MACE-MPA-0 (machine-learned potential) run on CdMg3O4 in P-4m2 finished: incompressibility = 101 GPa
PBE+D3 run on B2 CaHg finished: incompressibility = 40 GPa
PET-MAD-S 1.6 (machine-learned potential) run on In2YAlN4 in I-42m finished: incompressibility = 141 GPa
MACE-MPA-0 (machine-learned potential) run on ordered Hf0.625Ti0.375N in C2/m finished: incompressibility = 262 GPa
LDA run on InAlGa2As2Bi2 in Pm finished: incompressibility = 55 GPa
PET-OMat-S (machine-learned potential) run on WNbC in P3m1 finished: incompressibility = 251 GPa
SevenNet-0 (machine-learned potential) run on WNbSi2 in Pmc21 finished: incompressibility = 201 GPa
SevenNet-l3i5 (machine-learned potential) run on B2 AlRu in Pm-3m finished: incompressibility = 208 GPa [lab value: bulk modulus 208 GPa]
LDA run on MoAs in I41md, at the lattice parameters of NbAs finished: incompressibility = 148 GPa
MACE-MPA-0 (machine-learned potential) run on MnFe6Ni in P4/mmm finished: incompressibility = 160 GPa
PET-OMat-S (machine-learned potential) run on MoFeGa2Ge2 in P-4m2 finished: incompressibility = 112 GPa
SevenNet-l3i5 (machine-learned potential) run on RbKNb2O6 in P4/mmm finished: incompressibility = 173 GPa
SevenNet-0 (machine-learned potential) run on Pd2Co3 in I4/mmm finished: incompressibility = 165 GPa
PET-OMat-S (machine-learned potential) run on HfIr2 in Fd-3m finished: incompressibility = 249 GPa
PBE run on NbW2 in I4/mmm finished: incompressibility = 256 GPa
PET-OMat-S (machine-learned potential) run on PtNi2GeSi2 in Pm finished: incompressibility = 155 GPa
PBEsol run on In2Ga3AlSb6 in P3m1 finished: incompressibility = 47 GPa
PBE+D3(BJ) run on Al3PAs2 in P3m1 finished: incompressibility = 77 GPa
GFN1-xTB (tight binding) run on zinc-blende AlP, at the lattice parameters of GaP finished: incompressibility = 56 GPa [lab value: unstrained AlP (F-43m): bulk modulus 95 GPa]
EAM (force field) run on Pd4Au3Ag in C2/m finished: incompressibility = 168 GPa
PBEsol run on ZrCrN2 in P4/mmm finished: incompressibility = 246 GPa
LDA run on Ca3AsI3 in Pm-3m finished: incompressibility = 37 GPa
LDA run on ZrSSe in P-3m1 finished: incompressibility = 40 GPa
GFN1-xTB (tight binding) run on ordered InP0.25As0.75 in I-42m finished: incompressibility = 56 GPa
PBE run on ScGaAl2N4 in Pm finished: incompressibility = 169 GPa
PBEsol run on Ga3N2As in Imm2 finished: incompressibility = 127 GPa
PET-OMat-S (machine-learned potential) run on PdNiSi2 in Pmm2 (remark: doubtful) finished: incompressibility = 160 GPa
PET-OMat-S (machine-learned potential) run on Au2CuSn3 in Cm finished: incompressibility = 75 GPa
LDA run on BiAsSTe2 in R3m finished: incompressibility = 41 GPa
MACE-MPA-0 (machine-learned potential) run on Ru3Fe3S8 in R-3m finished: incompressibility = 110 GPa
SevenNet-0 (machine-learned potential) run on CaHgC2O6 in R-3 finished: incompressibility = 76 GPa
PET-OMat-S (machine-learned potential) run on W4GeSi7 in Pm finished: incompressibility = 209 GPa